Calculated properties

Calculations on Pb2SnO4 (I4/mmm) (cell parameters taken from Ba2SnO4) with DD-RSH-CAM yield a calculated E_g (direct) of 3.635 eV.
Calculations on ordered Mg0.75Cd0.25F2 (Cmmm) ((100) biaxial strain, ε_∥ = +3%, ε_⊥ = 0) with PBEsol yield a calculated E_g (direct) of 4.894 eV.